DFT results

With HSEsol, we obtain for magnesium dibromide (R$\bar{3}$m) (lattice parameters set to MgCl$_2$ values) a calculated band gap of 5.82 eV. In experiments on unstrained MgBr2 (P-3m1), the band gap is 8.2 eV.
Calculations on Pd$_2$Si$_3$ (P6$_3$/mmc) ([0001] axis strained uniaxially by +2.4%) with MVS yield a calculated band gap of 0.00 eV.